Computed values

crystal	space group	case	theory	remark	result
Cd3TeS2	Cc	-	the study of doping limits (r2SCAN+rVV10, against HSE06's band edges)	-	n-type doping limit below the CBM -0.631 eV; p-type pinning energy relative to the VBM -0.06 eV
NaTaWO6	Imma	-	DFT-r2SCAN	-	atomic volume 15.4 Å^3/atom
CuSbS	Pnma	neutral Sb vacancy defect, at the Sb-rich extreme	r2SCAN+rVV10	-	ΔEf 0.73 eV
Lu2Pt2O7	Fd-3m	-	derived from HSE06, and from the study of doping limits (r2SCAN, against HSE06's band edges)	-	doping-limit window width 4.10 eV
V2Fe3Pt3	Pmmm	(0 1 0) surface plane	DFT-r2SCAN	-	surface energy γ 2.43 J m-2
Ca2Rh3P3	Immm	(0 0 1) surface plane	DFT-r2SCAN	-	surface energy γ 1.03 J m-2
AuInO2	R-3m	(01-12) surface plane	DFT-r2SCAN	-	surface energy γ 0.78 J m-2
BaPt	P63/mmc	(10-10) surface plane	the study of a molecule's splitting in DFT (r2SCAN, on a path from the gas that only a learned potential relaxed)	on (10−10)	H2S dissociation barrier starting from the gas-phase molecule at the r2SCAN level 0.00 eV